DFT results

compound; theory; remark; gate insulator density ρ_ins [g/cm3]; optical dielectric constant of the insulator
amorphous Al0.8Ga0.2O1.5 on monolayer MoSe2; DFT-r2SCAN; "a learned potential made the glass; this method failed its lab check"; 3.468; 2.853
alumina gate dielectric on germanium; DFT-r2SCAN; "a learned potential made the glass; this method failed its lab check"; 3.015; 2.713
amorphous SrO on 4H-SiC; DFT-r2SCAN; a learned potential made the glass; 4.264; 3.365
Nb0.7Si0.3O2.35 gate dielectric on Ge7Sn; DFT-r2SCAN; "a learned potential made the glass; this method failed its lab check"; 3.338; 3.371
ScO1.09N0.27 gate dielectric on silicon; DFT-r2SCAN; "a learned potential made the glass; this method failed its lab check"; 3.675; 4.837
TiO1.71N0.19 gate dielectric on InGaAs2; DFT-r2SCAN; "a learned potential made the glass; this method failed its lab check"; 3.338; 4.990
AlO0.6N0.6 gate dielectric on Si3Ge; DFT-r2SCAN; "a learned potential made the glass; this method failed its lab check"; 3.007; 3.534
Ti0.7Hf0.3O1.71N0.19 gate dielectric on InGaP2; DFT-r2SCAN; "a learned potential made the glass; this method failed its lab check"; 5.169; 4.882
Ti0.7Mg0.3O1.7 gate dielectric on germanium; DFT-r2SCAN; "a learned potential made the glass; this method failed its lab check"; 3.322; 4.204
Ti0.8Zr0.2O2 gate dielectric on gallium arsenide; DFT-r2SCAN; "a learned potential made the glass; this method failed its lab check"; 3.674; 4.590
Ti0.9Sc0.1O1.95 gate dielectric on ML molybdenum ditelluride; DFT-r2SCAN; "a learned potential made the glass; this method failed its lab check"; 3.324; 4.482
Ti0.8Si0.2O1.71N0.19 gate dielectric on gallium nitride; DFT-r2SCAN; a learned potential made the glass; 2.938; 4.017
Sc0.8Nb0.2O1.7 gate dielectric on 4H-SiC; DFT-r2SCAN; a learned potential made the glass; 3.888; 4.252
Al0.9Si0.1N1.03 gate dielectric on gallium nitride; DFT-r2SCAN; a learned potential made the glass; 3.076; 4.421
titanium dioxide gate dielectric on germanium; DFT-r2SCAN; "a learned potential made the glass; this method failed its lab check"; 3.211; 4.547
Al0.8Be0.2O1.4 gate dielectric on gallium nitride; DFT-r2SCAN; a learned potential made the glass; 2.856; 2.664
Nb0.7La0.3O2.2 gate dielectric on AlGaAs2; DFT-r2SCAN; "a learned potential made the glass; this method failed its lab check"; 4.814; 4.197
Sc0.8Y0.2O1.5 gate dielectric on gallium nitride; DFT-r2SCAN; a learned potential made the glass; 3.964; 4.059
Nb0.7Al0.3O2.2 gate dielectric on gallium nitride; DFT-r2SCAN; a learned potential made the glass; 3.624; 3.648
titanium dioxide gate dielectric on ML molybdenum diselenide; DFT-r2SCAN; "a learned potential made the glass; this method failed its lab check"; 3.211; 4.547
Al0.8Nb0.2O1.7 gate dielectric on gallium nitride; DFT-r2SCAN; a learned potential made the glass; 3.214; 2.945
Nb0.8Hf0.2O1.75N0.44 gate dielectric on gallium nitride; DFT-r2SCAN; a learned potential made the glass; 4.977; 4.921
amorphous Al0.8Si0.2O1.37N0.15 on GaN; DFT-r2SCAN; a learned potential made the glass; 2.799; 2.702
amorphous Sc0.9Mg0.1O1.45 on GaN; DFT-r2SCAN; a learned potential made the glass; 3.654; 4.114
amorphous CaO on Si; DFT-r2SCAN; "a learned potential made the glass; this method failed its lab check"; 2.974; 3.377
Al0.9B0.1O1.5 gate dielectric on gallium nitride; DFT-r2SCAN; a learned potential made the glass; 2.873; 2.635
calcium oxide gate dielectric on ML molybdenum diselenide; DFT-r2SCAN; "a learned potential made the glass; this method failed its lab check"; 2.974; 3.377
Al0.7La0.3O1.5 gate dielectric on gallium nitride; DFT-r2SCAN; a learned potential made the glass; 4.082; 3.084
TiO1.22N0.52 gate dielectric on gallium nitride; DFT-r2SCAN; a learned potential made the glass; 3.604; 6.176
scandium oxide gate dielectric on indium arsenide; DFT-r2SCAN; "a learned potential made the glass; this method failed its lab check"; 3.718; 4.258
Al0.7Nb0.3O1.8 gate dielectric on ML tungsten disulfide; DFT-r2SCAN; "a learned potential made the glass; this method failed its lab check"; 3.362; 3.110
Sc0.9Hf0.1O1.55 gate dielectric on indium phosphide; DFT-r2SCAN; "a learned potential made the glass; this method failed its lab check"; 4.372; 4.214